Simulation summary

Crystal & Symmetry & System & Theory & Lattice constant a [Å] & Average bond length at the dopant site (12 nearest neighbors) [Å] & per-atom volume change ΔV/V_0 [%] \\
\hline
cubic Ni7Ir & Fm-3m, no. 225 & Zn_Ni (next to 2 Ir and 10 Ni), 1 in every 28 substituted & PBEsol & 7.065 & 2.520 & 0.604 \\